Calculated properties

1. otherwise H-saturated Si(110), reaction Si2H6(g) → SiH3* + SiH3* (dissociative adsorption) at two top atoms that surface each other across a trough (bare Si and bare Si), 1.25 nm² cell: rev-vdW-DF2//r2SCAN+rVV10 (remark: not checked against measurements) adsorption energy before reaction (negative if bound) -0.29 eV, reaction energy (from the separated reactants to the product) -2.37 eV
2. α-cristobalite SiO2(101) terminated by 4.9 non-geminal single silanol groups per nm², reaction O-Mo(NtBu)2(NMe2)* + H2S → O-Mo(NtBu)2(SH)* + HNMe2 (co-reactant's ligand exchange; following O-H* + Mo(NtBu)2(NMe2)2 → O-Mo(NtBu)2(NMe2)* + HNMe2; the grafted Mo is bonded to one O of the surface), 1.63 nm² cell: rev-vdW-DF2//r2SCAN+rVV10 (remark: not checked against measurements) adsorption energy before reaction (negative if bound) -0.43 eV, reaction energy (from the separated reactants to the separated products) 0.09 eV, reaction energy (from the separated reactants to the separated products, at the best site found) -0.20 eV, reaction energy (from the separated reactants to the adsorbed products, before desorption) -0.31 eV, desorption energy of the gaseous product 0.40 eV
3. Si0.5Ge0.5(100)-(2×1), with one H on each dimer atom, reaction Si-H* + TiCl4 → Si-TiCl3* + HCl (ligand exchange on a hydrogen-ended surface), 1.22 nm² cell: RPBE//r2SCAN+rVV10 (remark: not checked against measurements; one random arrangement of the alloy) adsorption energy before reaction (negative if bound) 0.50 eV, reaction energy (from the separated reactants to the separated products) 1.51 eV, reaction energy (from the separated reactants to the adsorbed products, before desorption) 1.90 eV, desorption energy of the gaseous product -0.39 eV